{"compound": "Ga2SnVO4", "space_group": "P1", "method": "r2SCAN+U+rVV10", "density [g/cm³]": 6.12, "energy above competing phases [meV/atom]": 64, "states at Fermi level [per eV per atom]": 0.09}
{"compound": "ErYO2(SeO4)", "space_group": "P-1", "method": "r2SCAN+rVV10", "density [g/cm³]": 5.98, "energy above competing phases [meV/atom]": -3}
{"compound": "Sr2Al5", "space_group": "Cmcm", "system": "no spin", "method": "r2SCAN meta-GGA", "density [g/cm³]": 2.87, "cohesive energy [eV/atom]": 3.34, "states at Fermi level [per eV per atom]": 0.441}
{"compound": "V7CrGa4N4", "space_group": "P-3m1", "method": "r2SCAN meta-GGA", "density [g/cm³]": 6.65, "energy above competing phases [meV/atom]": 25, "cohesive energy [eV/atom]": 4.98, "states at Fermi level [per eV per atom]": 0.59}
{"compound": "MgZn3S4", "space_group": "C2", "method": "r2SCAN meta-GGA", "density [g/cm³]": 4.03, "energy above competing phases [meV/atom]": 172, "cohesive energy [eV/atom]": 3.23}
{"compound": "IrMoO6", "space_group": "P2_1/c", "method": "r2SCAN meta-GGA", "density [g/cm³]": 6.27, "energy above competing phases [meV/atom]": 123, "cohesive energy [eV/atom]": 5.00, "states at Fermi level [per eV per atom]": 0.15}
{"compound": "CdMn2WO6", "space_group": "P-1", "method": "r2SCAN+U+rVV10", "density [g/cm³]": 6.76}
{"compound": "Ba3CS", "space_group": "P4/nmm", "method": "r2SCAN meta-GGA", "density [g/cm³]": 3.71, "energy above competing phases [meV/atom]": 23, "cohesive energy [eV/atom]": 4.33, "states at Fermi level [per eV per atom]": 0.40}